Relaxed structures from a DFT study of the recoil ejection of S from the surface of initially bare Mo(110), then modified (added S: 14.3 per nm²)

They can include metastable forms, forms that only their symmetry keeps from distorting, and reference structures, such as a clean host or a free molecule. Many lattices were held, and may come from another functional. Learned potentials proposed many of the starting structures, and made any amorphous part.

A slab (60 Mo and 12 S atoms), relaxed in r2SCAN with the first 24 atoms held:
72
Lattice="10.4275 0 0 -3.7918 8.0437 0 0 0 27.4" pbc="T T F"
Mo 1.422 0.67 2
Mo 6.636 0.67 2
Mo -0.948 2.011 2
Mo 4.266 2.011 2
Mo 1.896 3.352 2
Mo 7.11 3.352 2
Mo -0.474 4.692 2
Mo 4.74 4.692 2
Mo -2.844 6.033 2
Mo 2.37 6.033 2
Mo 0 7.373 2
Mo 5.214 7.373 2
Mo 0 0 4.223
Mo 5.214 0 4.223
Mo 2.844 1.341 4.223
Mo 8.058 1.341 4.223
Mo 0.474 2.681 4.223
Mo 5.688 2.681 4.223
Mo -1.896 4.022 4.223
Mo 3.318 4.022 4.223
Mo 0.948 5.363 4.223
Mo 6.162 5.363 4.223
Mo -1.422 6.703 4.223
Mo 3.792 6.703 4.223
Mo 1.439 0.672 6.434
Mo 6.642 0.675 6.428
Mo -0.941 2.009 6.425
Mo 1.889 3.353 6.448
Mo 4.742 4.685 6.448
Mo -2.843 6.03 6.427
Mo 2.349 6.022 6.443
Mo -0.001 7.384 6.419
Mo 5.209 7.372 6.436
Mo 4.274 2.031 6.472
Mo 7.116 3.343 6.468
Mo -0.492 4.682 6.461
Mo 0.009 0 8.606
Mo 2.837 1.398 8.613
Mo 0.931 5.321 8.618
Mo 6.184 5.282 8.642
Mo 3.713 6.717 8.628
Mo 5.251 0.018 8.698
Mo 8.069 1.413 8.674
Mo 0.519 2.657 8.716
Mo 5.702 2.654 8.728
Mo 8.524 3.995 8.682
Mo -1.457 6.681 8.709
Mo 3.316 4.047 8.756
S 5.256 7.205 10.31
S -0.083 7.604 10.38
Mo 4.699 4.859 10.803
Mo 9.547 1.753 10.869
Mo 1.841 3.409 10.853
Mo -0.601 4.523 10.895
Mo 7.438 6.182 10.883
Mo 7.019 0.393 10.998
Mo 1.701 0.762 11.025
Mo 4.438 1.919 11.008
Mo 7.145 3.34 11.041
Mo 1.899 6.148 11.06
Mo -0.532 6.632 12.445
S 3.773 6.419 12.474
S 6.646 7.934 12.504
S 5.355 3.476 12.591
S 5.232 0.181 12.659
S 8.013 1.811 12.661
S 2.745 2.145 12.698
S -2.256 4.869 12.709
S 0.993 4.707 12.787
Mo 1.602 0.634 14.007
S -0.998 6.993 14.806
S 0.578 1.821 15.454
